Calculated properties

At the GFN1-xTB (tight binding) level, a 2D sheet of Nb4Se5S3 (remark: doubtful: the cell and its end members may not have kept one structure) shows an alloy formation energy referenced to the corresponding NbS2 and NbSe2 sheets of -12.02 meV atom⁻¹.